DFT results

formula, symmetry, functional, result
gallium orthoniobate (GaNbO4), Pmc2_1, SevenNet-0 (machine-learned potential), shear modulus (Hill average) 20.88 GPa; Young's modulus (Hill average) 52.20 GPa
Hf3ZrC3O, Pmmm, MACE-MPA-0 (machine-learned potential), shear modulus (Hill average) 162.0 GPa; Young's modulus (Hill average) 402.7 GPa; Poisson's ratio (Hill average) 0.243; longitudinal speed of sound in a polycrystal 6.495 km/s; transverse speed of sound in a polycrystal 3.786 km/s; elastic Debye temperature 539.3 K